Calculated properties

Within r2SCAN, barium metatantalate (Pbam, no. 55) is found to have a density of 7.93 g/cm³, an energy above competing phases of -47 meV/atom and a cohesive energy of 7.17 eV/atom. When BaTa2O6 (hexagonal, P6/mmm) is measured, the density is 7.65 g/cm³ (experimental density).
Sc2Si (Pnma) was studied in r2SCAN, where its density equals 3.19 g/cm³, its energy above competing phases equals 58 meV/atom, its cohesive energy equals 4.90 eV/atom and its states at Fermi level equals 0.45 per eV per atom.
Within r2SCAN, Hf<sub>2</sub>TaB<sub>6</sub> (hafnium tantalum boride) (P6/mmm, no. 191) is found to have a density of 11.58 g/cm³, an energy above competing phases of 14 meV/atom and a states at Fermi level of 0.18 per eV per atom.
Within r2SCAN+rVV10, CdClF (P4/nmm, no. 129) is found to have a density of 5.62 g/cm³, an energy above competing phases of 56 meV/atom and a cohesive energy of 3.10 eV/atom.
Within r2SCAN, SrZn<sub>3</sub>O<sub>4</sub> (strontium zinc oxide) (Cm, no. 8) is found to have a density of 5.32 g/cm³, an energy above competing phases of 113 meV/atom and a cohesive energy of 4.06 eV/atom.
Within r2SCAN, CaTiN<sub>2</sub> (calcium titanium nitride) (R-3m, no. 166) is found to have a density of 4.18 g/cm³ and a cohesive energy of 5.69 eV/atom.
Within r2SCAN, PdSi64 (P-43m) is found to have a density of 2.43 g/cm³, an energy above competing phases of 27 meV/atom and a cohesive energy of 4.65 eV/atom.
HfSeS (P3m1, no. 156) was studied in r2SCAN+rVV10, where its density equals 6.74 g/cm³, its energy above competing phases equals 2 meV/atom and its cohesive energy equals 5.83 eV/atom.
Cu<sub>2</sub>BeSiTe<sub>4</sub> (I-42m, no. 121) was studied in r2SCAN, where its density equals 5.58 g/cm³, its energy above competing phases equals 35 meV/atom and its cohesive energy equals 3.35 eV/atom.
lead(IV) oxide (Pnma, no. 62) was studied in r2SCAN, where its density equals 9.93 g/cm³, its energy above competing phases equals 65 meV/atom, its cohesive energy equals 3.73 eV/atom and its states at Fermi level equals 0.02 per eV per atom. Experiment gives PbO2 (P42/mnm) a cohesive energy of 970.7 kJ/mol (298.15 K, atomisation enthalpy at 298 K). Experiment gives PbO2 (β, P42/mnm) a density of 9.375 g/cm³ (single crystal).
Within r2SCAN+rVV10, NaSn2As2 (R-3m) is found to have a density of 5.35 g/cm³, an energy above competing phases of -24 meV/atom, a cohesive energy of 3.16 eV/atom and a states at Fermi level of 0.30 per eV per atom.
intermetallic Ca<sub>3</sub>Ag<sub>4</sub> (R-3, no. 148) was studied in r2SCAN, where its density equals 5.38 g/cm³, its energy above competing phases equals 32 meV/atom, its cohesive energy equals 2.80 eV/atom and its states at Fermi level equals 0.41 per eV per atom.
TeO3 (R-3c) was studied in r2SCAN, where its density equals 6.32 g/cm³, its energy above competing phases equals -52 meV/atom and its cohesive energy equals 3.63 eV/atom. Experiment gives TeO3 (R-3c) a density of 5.07 g/cm³.
Fe3GaSi2 (P4/mmm) was studied in r2SCAN, where its density equals 7.65 g/cm³, its energy above competing phases equals 80 meV/atom, its cohesive energy equals 4.51 eV/atom and its states at Fermi level equals 0.39 per eV per atom.
Within vdW-DF3-opt2, Ta<sub>3</sub>WTe<sub>2</sub>S<sub>6</sub> (Imm2, no. 44) is found to have a density of 7.81 g/cm³, an energy above competing phases of 69 meV/atom and a states at Fermi level of 0.60 per eV per atom.
Ba<sub>4</sub>Mo<sub>3</sub>O<sub>10</sub> (barium molybdenum oxide) (Cmce, no. 64) (spin-restricted) was studied in r2SCAN, where its density equals 6.38 g/cm³, its cohesive energy equals 5.70 eV/atom and its states at Fermi level equals 0.888 per eV per atom.
Within r2SCAN, CdGaAsS (R3m, no. 160) is found to have a density of 5.02 g/cm³, an energy above competing phases of 12 meV/atom and a cohesive energy of 3.04 eV/atom.
intermetallic Li<sub>2</sub>HgPb (F-43m, no. 216) was studied in r2SCAN+rVV10, where its density equals 8.56 g/cm³, its cohesive energy equals 2.06 eV/atom and its states at Fermi level equals 0.113 per eV per atom.
Within r2SCAN+rVV10, RbSr2BiO5 (P21/c) is found to have a density of 5.79 g/cm³, an energy above competing phases of 122 meV/atom and a cohesive energy of 4.44 eV/atom.
Hf<sub>3</sub>PSe<sub>3</sub> (I4<sub>1</sub>32, no. 214) was studied in r2SCAN+rVV10, where its density equals 9.10 g/cm³, its energy above competing phases equals -32 meV/atom and its cohesive energy equals 6.03 eV/atom.
Within rev-vdW-DF2, gamma-nitrogen (N) is found to have a density of 1.06 g/cm³ and an energy above competing phases of -47 meV/atom. In experiments on N2 (cubic, Pa-3), the density is 1.03 g/cm³.
Within r2SCAN, Y2CuAl3 (R-3m) is found to have a density of 4.63 g/cm³, an energy above competing phases of 25 meV/atom, a cohesive energy of 4.33 eV/atom and a states at Fermi level of 0.59 per eV per atom.
Within r2SCAN, ordered Mg<sub>0.5</sub>Hg<sub>0.5</sub>O (R-3m, no. 166) is found to have a density of 8.00 g/cm³, an energy above competing phases of -2 meV/atom and a cohesive energy of 3.65 eV/atom.
La5AuTe4 (I4/m) was studied in r2SCAN+rVV10, where its density equals 7.04 g/cm³, its energy above competing phases equals 8 meV/atom, its cohesive energy equals 5.14 eV/atom and its states at Fermi level equals 0.41 per eV per atom.
Within r2SCAN+D4, NO3Br (P212121) is found to have a density of 2.97 g/cm³ and an energy above competing phases of 40 meV/atom.
CdAl<sub>4</sub>O<sub>7</sub> (cadmium aluminum oxide) (C2/c, no. 15) was studied in r2SCAN, where its density equals 3.78 g/cm³, its energy above competing phases equals 20 meV/atom and its cohesive energy equals 5.89 eV/atom.
Within r2SCAN+rVV10, AgMgGaTe<sub>3</sub> (silver magnesium gallium telluride) (Cm, no. 8) is found to have a density of 5.17 g/cm³, an energy above competing phases of 31 meV/atom and a cohesive energy of 3.10 eV/atom.
Within r2SCAN, YScAl<sub>2</sub>C<sub>2</sub>O<sub>2</sub> (Cm, no. 8) (spin-restricted) is found to have a density of 4.09 g/cm³ and a cohesive energy of 6.42 eV/atom.
Within r2SCAN, Y3CuO (Pnma) is found to have a density of 5.65 g/cm³, an energy above competing phases of -10 meV/atom, a cohesive energy of 5.22 eV/atom and a states at Fermi level of 0.16 per eV per atom.
Within r2SCAN, Sr<sub>4</sub>V<sub>4</sub>O<sub>11</sub> (strontium vanadium oxide) (Pm, no. 6) is found to have a density of 5.18 g/cm³, an energy above competing phases of 22 meV/atom and a cohesive energy of 5.95 eV/atom.
Within r2SCAN, vanadium(III) fluoride (R-3c, no. 167) is found to have a density of 3.58 g/cm³, an energy above competing phases of -122 meV/atom and a cohesive energy of 5.11 eV/atom. Measurements on it find a density of 3.36 g/cm³ (rhombohedral) and a cohesive energy of 5.09 eV per atom (heats of formation).
Within r2SCAN, BaAg2Sn2 (I4/mmm) is found to have a density of 7.24 g/cm³, an energy above competing phases of -13 meV/atom and a states at Fermi level of 0.35 per eV per atom. In the lab, it shows a density of 7.47 g/cm³ (ThCr2Si2 type, X-ray density, X-ray diffraction).